gas-phase protolysis Ta(N(CH3)2)5 + CH3CH(CH3)OH → Ta(CH3CH(CH3)O)(N(CH3)2)4 + HN(CH3)2; ωB97M-V//ωB97X-D3(BJ); transmission coefficient κ (Eckart tunneling, highest TS, 100 °C) 1; transmission coefficient κ (Eckart tunneling, highest TS, 200 °C) 1; transmission coefficient κ (Eckart tunneling, highest TS, 300 °C) 1; transmission coefficient κ (Eckart tunneling, highest TS, 400 °C) 1
baddeleyite (ZrO₂), defect pair of a titanium dopant on a zirconium site and a germanium dopant on a zirconium site, charge +1, spin 1/2, about C1 symmetry, nucleus: O with 1 Ti at 1.91 Å and 2 Zr at 2.11 to 2.14 Å, 2.57 Å from the atom with the most spin; HSE06 (remark: a lower, rearranged state exists); smallest-magnitude principal value of the ¹⁷O hyperfine tensor -0.94 MHz; oxygen-17 hyperfine interaction tensor eigenvalue with the middle absolute value -1.39 MHz; ¹⁷O A-tensor eigenvalue of largest magnitude -11.1 MHz; core correction A1c to the ¹⁷O Fermi-contact hyperfine coupling 2.50 MHz
cubic TaN (Fm-3m, no. 225), freestanding 0.42-nm-diameter nanowire oriented along the [111] direction, 10 atoms per repeat, as Ta5N5, 300 K, current along the wire; r2SCAN (remark: not checked against measurements; gapped, so only thermal carriers conduct and the value is very unsure); ballistic conductance Gb 0.000 G₀; ballistic conductance per unit cross-sectional area 0.000 ×10¹⁵ S/m²; ballistic conductance per unit area normalised by its bulk value 0.000; conductivity ratio σ/σ_bulk assuming equal, constant relaxation times 0.000
bare (10-10) face of GaN, C atom (bonded to 3 H and Si; one of 3 alike) of intact adsorbed SiMe3(NMe2), coverage 1.01 per nm²; r²SCAN ΔSCF on r²SCAN+rVV10 geometries (remark: its lab check passed, but had no case like this; at best metastable, as a reacted form is lower); BE(C 1s) relative to E_vac of the surface prior to adsorption (single-line experimental calibration) 289.35 eV